Computed values

Crystal, Symmetry, Case, Functional, Remark, Result
ordered Hf0.5Zr0.5O2, "Pc, No. 7", "(La(Hf)–H(i)) defect complex, polar orthorhombic phase, Hf and Zr in alternate (001) planes, charge -1, spin 1/2, about C1 symmetry, nucleus: O with 1 Hf at 2.10 Å, 2 Zr at 2.12 to 2.20 Å and 1 La at 2.50 Å, 2.2 Å from the atom with the most spin", HSE06, this charge is never the stable one, ¹⁷O hyperfine coupling (A_xx + A_yy + A_zz)/3 -7.06 MHz; electron–nuclear dipolar coupling constant T for ¹⁷O (A∥ = A_iso + 2T) -5.45 MHz; electric quadrupole interaction constant eQV_zz/h of O-17 1.98 MHz; η_Q 0.55; Voronoi atomic spin population ρ 0.055 electrons; s-orbital spin population in the atom's PAW sphere 0.001 electrons
monoclinic gallia, -, "substitutional technetium impurity at the gallium site, charge +1, spin 3/2, on the Ga site with 6 O at a mean 2.00 Å, about Cs symmetry, nucleus: O with 2 Ga at 1.86 to 1.99 Å and 1 Tc at 1.97 Å, 1.97 Å from the atom with the most spin, mean of 2 alike", DD-PBE0 on HSE06 geometries, -, ¹⁷O hyperfine coupling (A_xx + A_yy + A_zz)/3 -1.86 MHz; electron–nuclear dipolar coupling constant T for ¹⁷O (A∥ = A_iso + 2T) -3.42 MHz; electric quadrupole interaction constant eQV_zz/h of O-17 4.98 MHz; Voronoi atomic spin population ρ 0.103 electrons
monoclinic ZrO2, "P21/c, No. 14", "(C(O)–Sr(Zr)) defect complex, charge -1, spin 1/2, on the O site with 3 Zr at a mean 2.09 Å, about C1 symmetry, nucleus: O with 3 Zr at 2.04 to 2.16 Å, 2.73 Å from the atom with the most spin", DD-PBE0 on HSE06 geometries, -, ¹⁷O hyperfine coupling (A_xx + A_yy + A_zz)/3 -8.54 MHz; electron–nuclear dipolar coupling constant T for ¹⁷O (A∥ = A_iso + 2T) -3.99 MHz; Voronoi atomic spin population ρ 0.032 electrons
tetragonal SrTiO3, "I4/mcm, No. 140", "point defect Co(Ti), charge -2, spin 3/2, about Ci symmetry, nucleus: O with 1 Ti at 1.81 Å, 1 Co at 2.05 Å and 4 Sr at 2.70 to 2.79 Å, 2.05 Å from the atom with the most spin, mean of 6 alike", PBEsol on HSE06 geometries, some of the distortion may be the host's own, ¹⁷O hyperfine coupling (A_xx + A_yy + A_zz)/3 -17.4 MHz; electron–nuclear dipolar coupling constant T for ¹⁷O (A∥ = A_iso + 2T) -2.89 MHz; electric quadrupole interaction constant eQV_zz/h of O-17 -0.78 MHz; Voronoi atomic spin population ρ 0.070 electrons
monoclinic InGaZnO4, "P2/m, No. 10", "point defect W(Ga), Ga and Zn ordered in rows, charge +1, spin 1, about Cs symmetry, nucleus: O with 1 Ga at 1.92 Å, 1 W at 1.93 Å and 1 Zn at 2.04 Å, 1.93 Å from the atom with the most spin, mean of 2 alike", DD-PBE0 on HSE06 geometries, -, ¹⁷O hyperfine coupling (A_xx + A_yy + A_zz)/3 -1.52 MHz; electron–nuclear dipolar coupling constant T for ¹⁷O (A∥ = A_iso + 2T) -5.72 MHz; electric quadrupole interaction constant eQV_zz/h of O-17 5.48 MHz; Voronoi atomic spin population ρ 0.088 electrons
alpha-Al2O3, "R-3c, No. 167", "point defect Ag(Al), charge 0, spin 1, about C3 symmetry, nucleus: O with 3 Al at 1.84 to 1.99 Å and 1 Ag at 2.13 Å, 2.13 Å from the atom with the most spin, mean of 3 alike", PBEsol on HSE06 geometries, -, ¹⁷O hyperfine coupling (A_xx + A_yy + A_zz)/3 -24.3 MHz; electron–nuclear dipolar coupling constant T for ¹⁷O (A∥ = A_iso + 2T) -15.5 MHz; electric quadrupole interaction constant eQV_zz/h of O-17 2.60 MHz; Voronoi atomic spin population ρ 0.183 electrons
monoclinic HfO2, "P21/c, No. 14", "point defect Te(O), charge -1, spin 1/2, on the O site with 3 Hf at a mean 2.08 Å, about C1 symmetry, nucleus: O with 3 Hf at 2.05 to 2.24 Å, 2.24 Å from the atom with the most spin", HSE06, -, ¹⁷O hyperfine coupling (A_xx + A_yy + A_zz)/3 -2.01 MHz; electron–nuclear dipolar coupling constant T for ¹⁷O (A∥ = A_iso + 2T) -2.26 MHz; electric quadrupole interaction constant eQV_zz/h of O-17 1.99 MHz; η_Q 0.85; Voronoi atomic spin population ρ 0.046 electrons; spin-up minus spin-down p occupation in the atom's PAW sphere 0.002 electrons
alpha-quartz SiO2, "P3221, No. 154", "(Sn(Si)–Sn(Si)) defect complex, charge -1, spin 1/2, about C1 symmetry, nucleus: O with 2 Sn at 1.97 to 2.03 Å, with the most spin", DD-PBE0 on HSE06 geometries, "a lower, rearranged state exists", ¹⁷O hyperfine coupling (A_xx + A_yy + A_zz)/3 -116 MHz; electron–nuclear dipolar coupling constant T for ¹⁷O (A∥ = A_iso + 2T) -63.3 MHz; electric quadrupole interaction constant eQV_zz/h of O-17 6.26 MHz; Voronoi atomic spin population ρ 0.361 electrons